DFT results

Formula; Symmetry; System; Functional; Result
monoclinic gallium(III) oxide; -; Sc at the Ga position (Sc_Ga), 4i Wyckoff site, 6 O neighbours, mean distance 2.00 Å; r2SCAN meta-GGA; "distance from the Sc atom to its nearest neighbour, O (charge 0) 2.04 Å; displacement of the Sc atom from the lattice site (charge 0) 0.05 Å"
alpha-stannous oxide; P4/nmm; Sc at the Sn position (Sc_Sn); DD-RSH-CAM; "distance from the Sc atom to its nearest neighbour, O (charge +1) 2.03 Å; displacement of the Sc atom from the lattice site (charge +1) 0.30 Å"